Crystal; Symmetry; Functional; Result
LiY2AgTe4; P2_1, monoclinic; HSE; calculated energy gap 1.5 eV
Pd3Te2; R32, rhombohedral; LDA; magnetization M 0.0 μB/atom